Calculated properties

| compound | space group | case | functional | work function [eV] |
|---|---|---|---|---|
| (111)-oriented ZrCd3 surface | #221 | - | PBE | 3.88 |
| (001)-oriented ThGeS surface | #139 | - | PBE | 3.95 |
| (110)-oriented PaPt surface | #221 | - | PBE | 2.89 |
| RhH2 | Fm-3m | (331) surface | r2SCAN+rVV10 | 4.96 |
| (010)-oriented Ca3Y8N9H2 surface | #12 | - | r2SCAN+rVV10 | 2.39 |
| (100)-oriented vanadium phosphide surface | #225 | - | r2SCAN+rVV10 | 4.67 |
| (100)-oriented B19 WIr surface | #51 | - | PBE | 4.96 |
| (001)-oriented KPdAs surface | #129 | - | r2SCAN+rVV10 | 1.87 |